First-principles data

With HSE, we obtain for the (Al$_{\mathrm{Hf}}$ + Mg$_{\mathrm{Hf}}$) complex in HfO$_{2}$ (Pca2$_{1}$) a metastable ε(3-/2-) − E$_{v}$ of 1.59 eV and a metastable E$_{c}$ − ε(3-/2-) of 4.50 eV.

Calculations on the (Ca$_{\mathrm{Zr}}$ + H$_{\mathrm{i}}$) complex in baddeleyite (ZrO$_{2}$) with HSE (remark: the host may rearrange around Ca_Zr–H_i(+1)) yield a metastable ε(0/+) − E$_{v}$ of 1.53 eV and a metastable E$_{c}$ − ε(0/+) of 3.68 eV.